Computed values

According to TM, BaPdGa$_6$ in #123 has a calculated E$_{gap}$ of 0.00 eV.
According to r2SCAN, Pd$_6$AuAg in #123 has a volume of 15.5 Å3/atom.
According to DD-r2SCANH, C$_2$H$_3$P in #36 (at 3 gigapascals) has a calculated min. direct gap of 4.923 eV.
At the SG4 level, La$_2$AgAuIn$_4$ in #38 shows a heat of formation of -0.54 eV/atom.
At the r2SCAN level, Ti$_2$Al$_3$Co$_3$ in #166 shows a density of 5.587 g cm⁻³, a mean NN distance of 2.465 Å, a unit-cell edge length a of 5.366 Å, a unit-cell parameter c of 25.28 Å and an average nearest-neighbor distance at the 12-coordinate Co site of 2.597 Å.
According to HSE06+D3(BJ), Mo2W2S7Te in P3m1 (remark: doubtful: it includes the strain energy of another functional's geometry) has a heat of formation of -0.89 eV/atom.
According to r2SCAN+D3(BJ), C$_{16}$H$_{48}$Ge$_4$In$_2$P$_2$ in #2 has a calculated min. direct gap of 4.141 eV.
At the PET-OMAD-S (machine-learned potential) level, Ag$_5$Cu$_3$ in #38 shows a Hill-averaged shear modulus G$_H$ of 30.12 GPa, an aggregate Young's modulus Y (VRH) of 83.61 GPa, a ν (Hill average) of 0.388, a polycrystalline longitudinal sound velocity of 3.995 km s⁻¹, a v$_t$ (polycrystal) of 1.709 km s⁻¹ and a Debye temperature Θ$_D$ from the average sound velocity of 234.8 K.